First-principles data

r²SCAN run on Ba₃InN in P4/mbm finished: bulk modulus B0 = 32 GPa
r²SCAN+rVV10 run on MnSnF₆ in R3̄ finished: bulk modulus B0 = 28 GPa
r²SCAN run on Ir₄Si₅ in P2₁/m finished: bulk modulus B0 = 218 GPa
r²SCAN run on Zr3Tc2Zn in P-3m1 finished: bulk modulus B0 = 157 GPa
r²SCAN run on NdRhCu in Pnma finished: bulk modulus B0 = 106 GPa
r²SCAN run on L12 TiIr₃ finished: bulk modulus B0 = 320 GPa
r²SCAN run on Sc₃As₂S in Immm finished: bulk modulus B0 = 95 GPa
r²SCAN run on Ba₄GaO in P2₁/m finished: bulk modulus B0 = 15 GPa
r²SCAN run on Ge₃Te₄ in P1 finished: bulk modulus B0 = 25 GPa
r²SCAN run on LaCoGeN in P4/nmm finished: bulk modulus B0 = 145 GPa
r²SCAN run on HfNbInC in P63mc finished: bulk modulus B0 = 157 GPa
r²SCAN+rVV10 run on Cd₅Te₄Se in I4̄ finished: bulk modulus B0 = 45 GPa